{"formula": "TaSbS5", "sg": "I4mm", "xc": "PBE", "ΔE_f [eV per atom]": -0.19}
{"formula": "Al2AsSb", "sg": "P3m1", "xc": "PBE", "ΔE_f [eV per atom]": -0.28}
{"formula": "tetragonal RbTaO3", "xc": "r2SCAN+D3(BJ)-ATM", "ΔE_f [eV per atom]": -2.87}
{"formula": "AuAgSn2", "sg": "Pmma", "xc": "PBEsol", "ΔE_f [eV per atom]": -0.12}
{"formula": "Ge2BiSbTe5", "sg": "P1", "case": "P1 order with 56% unlike pairs", "xc": "PBEsol", "ΔE_f [eV per atom]": -0.08}
{"formula": "Ni8GeSi7", "sg": "R3", "xc": "PBE", "ΔE_f [eV per atom]": -0.37}
{"formula": "silver copper manganese phosphide AgCuMn2P2", "sg": "Pmm2", "xc": "PBEsol", "ΔE_f [eV per atom]": -0.09}
{"formula": "Cs2Mn2Ge2O7", "sg": "P-31m", "xc": "PBE+U", "ΔE_f [eV per atom]": -1.99}